Crystal & Symmetry & System & Functional & Ionization potential [eV] \\
\hline
BaSrSnSe4 & Ama2 & (110) surface, ending in Se over Se and Se, from the bulk band edges & r2SCAN+rVV10 & 6.24 \\
K$_{3}$La(AsO$_{4}$)$_{2}$ (001) surface & P2$_{1}$ & outermost layer O (out of KAsO), subsurface KAs (out of KAsO) and O, from the bulk band edges & DFT-r2SCAN & 7.29 \\
Ca$_{2}$ZnGe$_{2}$O$_{7}$ (110) surface & P$\bar{4}$2$_{1}$m & outermost layer GeO, subsurface 2 O, from the bulk band edges & DFT-r2SCAN & 6.52 \\
ordered Mg$_{0.5}$Hg$_{0.5}$Te (11$\bar{2}$0) surface & R3m & outermost layer MgHgTe$_{2}$, subsurface MgHgTe$_{2}$, from the bulk band edges & DFT-HSE06 & 5.61 \\
BaCaMnTe$_{3}$ (001) surface & Cmcm & outermost layer a half-occupied layer of Ca, subsurface Te, from the bulk band edges & r2SCAN+rVV10 & 4.47 \\
Ga2Se3 & I41md & (101) surface, ending in half a plane of Ga over Se, from the bulk band edges & DFT-HSE06 & 6.40 \\
Zn$_{2}$Ge$_{2}$AsP$_{3}$ (11$\bar{1}$) surface & C2 & outermost layer ZnGeP$_{2}$, subsurface ZnGeAsP, from the bulk band edges & DFT-r2SCAN & 5.28 \\
LaC6N9 & Cmcm & (010) surface, ending in N over 2 C, from the bulk band edges & DFT-r2SCAN & 7.17 \\
BaYCuTe$_{3}$ (130) surface & Cmcm & outermost layer Cu, subsurface Ba, from the bulk band edges & r2SCAN+rVV10 & 4.03 \\
BiInO4 & P2/c & (010) surface, ending in 2 O over In, from the bulk band edges & DFT-HSE06 & 8.55 \\
La$_{3}$SnO$_{6}$ (0001) surface & R$\bar{3}$ & outermost layer a half-occupied layer of Sn, subsurface 3 O, from the bulk band edges & DFT-r2SCAN & 3.98 \\
BaAgSeF (100) surface & P4/nmm & outermost layer BaAgSeF, subsurface BaAgSeF, from the bulk band edges & DFT-HSE06 & 4.50 \\
ordered InAs$_{0.75}$P$_{0.25}$ (100) surface & Pmm2 & outermost layer In$_{2}$As$_{2}$, subsurface In$_{2}$AsP, from the bulk band edges & r2SCAN+rVV10 & 5.15 \\
GaAlO$_{3}$ (010) surface & Pna2$_{1}$ & outermost layer 2 O, subsurface Ga, from the bulk band edges & DFT-r2SCAN & 8.30 \\
Cs$_{2}$CrH$_{4}$F$_{10}$ (10$\bar{1}$) surface & P2$_{1}$/c & outermost layer H, subsurface F, F and F, from the bulk band edges & r2SCAN+U & 8.21 \\
Ag2CuTaTe4 & P-42m & (001) surface, ending in half a plane of Cu over 2 Te, from the bulk band edges & r2SCAN+rVV10 & 4.58 \\
SbAs3Te6 & P21/m & (10-2) surface, ending in Te over SbTe, from the bulk band edges & r2SCAN+rVV10 & 4.75 \\
AgGaGeSe$_{4}$ (110) surface & I$\bar{4}$ & outermost layer AgGaSe$_{2}$, subsurface Se, from the bulk band edges & DFT-HSE06 & 6.92 \\
Sc2V2O7 & P-1 & (100) surface, ending in half a plane of O over O and V, from the bulk band edges & r2SCAN+U & 5.75 \\
pseudobrookite-type Al$_{2}$TiO$_{5}$ (010) surface & - & outermost layer 2 O, subsurface 2 Al, from the bulk band edges & DFT-r2SCAN & 8.30 \\
ordered Ba$_{0.5}$Ca$_{0.5}$O (101) surface & Pnma & outermost layer Ba, subsurface O and Ba, from the bulk band edges & DFT-r2SCAN & 2.57 \\
BeCN$_{2}$ (310) surface & I$\bar{4}$2d & outermost layer Be, subsurface N, from the bulk band edges & DFT-HSE06 & 7.84 \\
ScRhZn$_{4}$ (111) surface & F$\bar{4}$3m & outermost layer Sc, subsurface Zn, from the bulk band edges & DFT-r2SCAN & 3.36 \\
AgCuInGaTe$_{4}$ (001) surface & I$\bar{4}$ & outermost layer a half-occupied layer of Te, subsurface AgGa, from the bulk band edges & r2SCAN+rVV10 & 4.63 \\